First-principles data

With transition-state theory on ωB97M-V//r²SCAN+rVV10, we obtain for the reaction O-H* + O-Mn(C5H5)* → (O)2Mn* + CpH (later ligand exchange; following O-H* + MnCp2 → O-Mn(C5H5)* + CpH; the grafted Mn is bonded to one O and one OH of the surface) on amorphous SiO2 with 4.1 OH/nm² (1.45 nm² slab cell) (remark: r2SCAN+rVV10 missed its lab check on barriers; one patch of a glass that a learned potential made; the products lie above the transition state) a log10 of the rate constant of crossing the barrier in s⁻¹ (100 °C) of 3.3, a log10 of the rate constant of crossing the barrier in s⁻¹ (200 °C) of 5.3, a log10 of the rate constant of crossing the barrier in s⁻¹ (300 °C) of 6.5 and a log10 of the rate constant of crossing the barrier in s⁻¹ (400 °C) of 7.4.
Calculations on the reaction O-Ti(OiPr)3* + H2O → O-Ti(OH)(OiPr)2* + iPrOH (co-reactant's ligand exchange; following O-H* + Ti(OiPr)4 → O-Ti(OiPr)3* + iPrOH; the grafted Ti is bonded to one O and two OH of the surface) on hydroxylated α-Al2O3(0001), with 15.3 bridging OH per nm² (1.37 nm² cell) with transition-state theory on rev-vdW-DF2//r²SCAN+rVV10 (remark: r2SCAN+rVV10 missed its lab check on barriers) yield a log10 of the rate constant of crossing the barrier in s⁻¹ (from the adsorbed state, 300 °C) of 3.3 and a log10 of the rate constant of crossing the barrier in s⁻¹ (from the adsorbed state, 400 °C) of 4.6.
With transition-state theory on rev-vdW-DF2//r²SCAN+rVV10, we obtain for the etch step (*Ge)(*Si)GeCl2 → the surface without it + GeCl2(g) (GeCl2 leaving; once the site has reacted with 1 HCl) on (100) surface of Si0.5Ge0.5 in the 2×1 reconstruction with one Cl at each end of every dimer (at the Ge that starts bonded to Cl at 2.17, Cl at 2.18, Si at 2.41 and Ge at 2.45 Å, whose 2.41 Å bond breaks, whose 2.45 Å bond breaks, 1.22 nm² cell) (remark: r2SCAN+rVV10 missed its lab check on barriers; includes the strain of a crowded layer; one random arrangement of the alloy; the products lie above the transition state) a log10 of the rate constant of crossing the barrier in s⁻¹ (25 °C) of -4.7, a log10 of the rate constant of crossing the barrier in s⁻¹ (250 °C) of 3.1 and a log10 of the rate constant of crossing the barrier in s⁻¹ (600 °C) of 7.3.
With transition-state theory on RPBE//r²SCAN+rVV10, we obtain for the reaction Al-N-H* + AlCl3 → Al-N-AlCl2* + HCl (next cycle's ligand exchange; following N-H* + AlMe3 → N-AlMe2* + CH4 and then N-AlMe2* + NH3 → N-AlMe(NH2)* + CH4 and then N-AlMe(NH2)* + NH3 → N-Al(NH2)2* + CH4; the grafted Al is bonded to one N and two NH2 of the surface) on β-Si3N4(0001) with 6.0 NH2 and 6.0 NH per nm² (1.50 nm² cell) (remark: r2SCAN+rVV10 missed its lab check on barriers; the products lie above the transition state) a log10 of the rate constant of crossing the barrier in s⁻¹ (from the adsorbed state, 100 °C) of 0.1, a log10 of the rate constant of crossing the barrier in s⁻¹ (from the adsorbed state, 200 °C) of 2.7, a log10 of the rate constant of crossing the barrier in s⁻¹ (from the adsorbed state, 300 °C) of 4.3 and a log10 of the rate constant of crossing the barrier in s⁻¹ (from the adsorbed state, 400 °C) of 5.5.
With transition-state theory on rev-vdW-DF2//r²SCAN+rVV10, we obtain for the reaction OH* + AcOH → OAc* + H2O (surface group's replacement) on hydroxylated rutile SnO2(110) with 4.7 on-top OH and 4.7 bridging OH per square nanometre (1.29 nm² slab cell) (remark: not checked against measurements; sensitive to the slab's thickness) a log10 of the rate constant of crossing the barrier in s⁻¹ (from the adsorbed state, 300 °C) of 3.8 and a log10 of the rate constant of crossing the barrier in s⁻¹ (from the adsorbed state, 400 °C) of 5.0.
Calculations on the reaction AlCH3(g) + H* → AlH(CH3)* (insertion in a surface bond) at a surface N atom on H-covered AlN(000-1) surface (three in four outer atoms covered by H, A = 1.00 nm²) with transition-state theory on HSE06-D3(BJ)//r²SCAN+rVV10 (remark: not checked against measurements) yield a log10 of the rate constant of crossing the barrier in s⁻¹ (from the adsorbed state, 1100 °C) of 10.0, a log10 of the rate constant of crossing the barrier in s⁻¹ (from the adsorbed state, 1350 °C) of 10.5 and a log10 of the rate constant of crossing the barrier in s⁻¹ (from the adsorbed state, 1600 °C) of 10.8.
With transition-state theory on r²SCAN+rVV10, we obtain for the reaction AlCl3(g) + H* → AlCl2* + HCl(g) (exchange with a surface group; the molecule's Cl atom bonds to the surface group's H atom, and the rest of the molecule stays on the surface) at a surface N adatom on H-covered InN(0001)-(2×2) surface with N adatoms (1.30 nm² slab cell) (remark: not checked against measurements; a lower path may exist; the products lie above the transition state; the saddle may be that of another motion) a log10 of the rate constant of crossing the barrier in s⁻¹ (from the adsorbed state, 400 °C) of -9.4, a log10 of the rate constant of crossing the barrier in s⁻¹ (from the adsorbed state, 550 °C) of -5.1 and a log10 of the rate constant of crossing the barrier in s⁻¹ (from the adsorbed state, 700 °C) of -2.2.
With transition-state theory on HSE06-D3(BJ)//r²SCAN+rVV10 with a CCSD(T) cluster correction, we obtain for the reaction O-H* + Si2Cl6 → O-Si(SiCl3)Cl2* + HCl (first ligand exchange; SiCl3 = trichlorosilyl) on OH-functionalized Si(100)-(2×1) with one OH/H pair on each dimer, identically oriented throughout the row (periodic cell with a 1.18 nm² cross section) (remark: r2SCAN+rVV10 missed its lab check on barriers; a higher saddle may lie on the way; a lower path may exist) a log10 of the rate constant of crossing the barrier in s⁻¹ (from the adsorbed state, 300 °C) of 7.2 and a log10 of the rate constant of crossing the barrier in s⁻¹ (from the adsorbed state, 400 °C) of 7.9.
Calculations on the ligand transfer Cl* + Hacnac → acnac* + HCl (acnac = 4-iminopent-2-en-2-olate), which hands acnac to a top Mg atom (originally bonded to 5 Cl) on MgCl2(10-14) facet (lateral cell area of 1.56 nm²) with transition-state theory on RPBE//r²SCAN+rVV10 (remark: r2SCAN+rVV10 missed its lab check on barriers) yield a log10 of the rate constant of crossing the barrier in s⁻¹ (from the adsorbed state, 150 °C) of -6.1, a log10 of the rate constant of crossing the barrier in s⁻¹ (from the adsorbed state, 250 °C) of -2.3 and a log10 of the rate constant of crossing the barrier in s⁻¹ (from the adsorbed state, 350 °C) of 0.2.
With transition-state theory on RPBE//r²SCAN+rVV10, we obtain for the reaction SH* → S* + H* (decomposition of an adsorbed fragment; the group's H moves to a surface Ge atom that is two bonds from its site, and its S atom bonds to a surface Ge atom that is bonded to its site) at the two atoms of one dimer (Ge-SH and Ge-H) on otherwise clean Ge(001)-2×1 (2.56 nm² cell) (remark: r2SCAN+rVV10 missed its lab check on barriers; may be too high, as neighbouring dimers tilt alike at a saddle; this method's largest rise lies between other states) a log10 of the rate constant of crossing the barrier in s⁻¹ (300 °C) of 2.3, a log10 of the rate constant of crossing the barrier in s⁻¹ (400 °C) of 3.8 and a log10 of the rate constant of crossing the barrier in s⁻¹ (500 °C) of 4.8.
With transition-state theory on r²SCAN+rVV10, we obtain for the reaction O-H* + NiCp2 → O-Ni(C5H5)* + CpH (first ligand exchange) on hydroxylated monoclinic HfO2(-111), with 2.3 terminal OH and 2.3 bridging OH per nm² (1.31 nm² cell) (remark: this method missed its lab check on barriers; a higher saddle may lie on the way; a spin crossing wasn't calculated; the saddle may be that of another motion) a log10 of the rate constant of crossing the barrier in s⁻¹ (from an intermediate, 100 °C) of -1.4, a log10 of the rate constant of crossing the barrier in s⁻¹ (from an intermediate, 200 °C) of 1.8, a log10 of the rate constant of crossing the barrier in s⁻¹ (from an intermediate, 300 °C) of 3.9 and a log10 of the rate constant of crossing the barrier in s⁻¹ (from an intermediate, 400 °C) of 5.4.
With transition-state theory on r²SCAN+rVV10, we obtain for the reaction OH* + H2O2 → OOH* + H2O (surface group's replacement) on hydroxylated hexagonal La2O3(0001), with 10.0 OH per nm² (1.20 nm² cell) (remark: not checked against measurements; a higher saddle may lie on the way; the barrier may be largely the molecule's release from another site; the product isn't quite the equation's; the products lie above the transition state) a log10 of the rate constant of crossing the barrier in s⁻¹ (from the adsorbed state, 100 °C) of 7.6, a log10 of the rate constant of crossing the barrier in s⁻¹ (from the adsorbed state, 200 °C) of 8.8, a log10 of the rate constant of crossing the barrier in s⁻¹ (from the adsorbed state, 300 °C) of 9.5 and a log10 of the rate constant of crossing the barrier in s⁻¹ (from the adsorbed state, 400 °C) of 10.1.